First-principles data

bond cleavage in CH₃CH₂OH* to yield CH₂CH₂OH* and H* on Ru(0001) with an acetylacetonate adlayer of 2.5 ligands nm⁻², 1.59 nm² cell, acac: acetylacetonate by r²SCAN+rVV10//rev-vdW-DF2 (remark: the same calculation in rev-vdW-DF2 missed its lab check on clean surfaces' barriers; any barrier to entering the layer is left out) → energy of the transition state relative to the gas-phase reactant -0.35 eV
CH₃OH(ads) → CH₃O(ads) + H(ads) on Mo(321) at an I precoverage of 6.3 nm⁻², lateral cell area: 1.11 nm² by r²SCAN+rVV10//rev-vdW-DF2 (remark: the same calculation in rev-vdW-DF2 missed its lab check on clean surfaces' barriers; the layer rearranges into a higher form than its reference, and a lower one may exist; any barrier to entering the layer is left out) → energy of the transition state relative to the gas-phase reactant -0.42 eV
O₂* → 2 O* over hfac-covered Rh(211) at an hfac density of 1.7 nm⁻², 1.78 nm² cell, hfac: hexafluoroacetylacetonate by r²SCAN+rVV10//rev-vdW-DF2 (remark: the same calculation in rev-vdW-DF2 missed its lab check on clean surfaces' barriers; the layer has a lower arrangement that the search missed; the search may have missed a lower arrangement of the layer; any barrier to entering the layer is left out; the slab's lower magnetic state isn't used) → energy of the transition state relative to the gas-phase reactant -1.61 eV
the reaction Ir(EtCp)(chd)* → Ir(chd)* + (EtCp)* on Ir(111) precovered with 3.7 NH per nm², 1.61 nm² cell, chd: 1,3-cyclohexadiene by r²SCAN+rVV10//rev-vdW-DF2 (remark: the same calculation in rev-vdW-DF2 missed its lab check on clean surfaces' barriers; the layer has a lower arrangement that the search missed; the search may have missed a lower arrangement of the layer; any barrier to entering the layer is left out; DFT didn't follow the whole path; the saddle is mainly another motion than the bond's breaking) → energy of the transition state relative to the gas-phase reactant -0.27 eV